First-principles data

| compound | space group | system | functional | remark | result |
|---|---|---|---|---|---|
| HfTeSe4 | P2/m | - | DFT (LDA) | doubtful | direction-averaged hole mass mh (harmonic mean) 0.250 m_0 |
| Lu5Ru4In intermetallic | P4/mmm | in the unit cell of Sc5Ru4In | PET-OMat-S (machine-learned potential) | - | Voigt–Reuss–Hill shear modulus 64.65 GPa; VRH Young's modulus 171.1 GPa; C11 269.2 GPa; C12 113.7 GPa; C13 114.2 GPa; C33 232.6 GPa |
| Mn2Fe3Sn3 | Pmmm | - | DFT-r2SCAN | - | density of states within about 0.2 eV of the Fermi energy 0.464 states/eV per atom; DOS spin polarization near EF -26.51 %; highest spin magnetic moment among all atomic sites 3.381 μ_B |
| Fe5PtNi6 | Cmmm | - | PET-OMat-S (machine-learned potential) | - | Voigt–Reuss–Hill shear modulus 83.20 GPa; VRH Young's modulus 213.2 GPa; ν_VRH 0.281; polycrystalline longitudinal elastic wave velocity vl 5.276 km s⁻¹; S-wave velocity of the polycrystalline material 2.910 km s⁻¹; ΘD (elastic) 426.0 K |
| Ti2VAu intermetallic | P42/mmc | - | DFT-HSE06 | - | computed electronic band gap 0.00 eV |
| SrPd3Au2 | P6/mmm | - | DFT (LDA) | - | computed electronic band gap 0.00 eV |
| MgCd2Sc6Pb3 | C2/m | - | MACE-MPA-0 (machine-learned potential) | - | Voigt–Reuss–Hill shear modulus 28.79 GPa; VRH Young's modulus 73.97 GPa; ν_VRH 0.285; polycrystalline longitudinal elastic wave velocity vl 3.742 km s⁻¹; S-wave velocity of the polycrystalline material 2.052 km s⁻¹; ΘD (elastic) 239.2 K |
| EuCa6 intermetallic | R-3 | -1.2% isotropic strain within the (0001) plane | DFT-r2SCAN | - | DOS spin polarization near EF 12.34 %; highest spin magnetic moment among all atomic sites 6.692 μ_B |
| barium strontium zinc bromide (Ba3SrZn3Br14) | P31m | - | DFT-r2SCAN | - | direction-averaged hole mass mh (harmonic mean) 1.348 m_0 |
| Ni3AuAl2 intermetallic | P6/mmm | in the unit cell of Ni3AuIn2 | PBEsol+DMFT | - | highest long-lived on-site d-electron moment in the paramagnetic (PM) phase 0.139 μ_B; maximum equal-time d-shell moment 1.013 μ_B; mass enhancement m*/m 1.467 |
| tetragonal TaRu | - | [001] axis strained uniaxially by -0.75% | DFT-PBEsol | - | reflectivity at 589 nm 52.10 %; refractive index at a wavelength of 589 nm 4.194; optical constant k at λ = 589 nm 2.836; refractive index at a wavelength of 193 nm 1.335; optical constant k at λ = 193 nm 3.213 |
| C6H2B2F2Se4 | P-1 | - | r2SCAN+D3(BJ) | - | volume 15.9 Å³ per atom |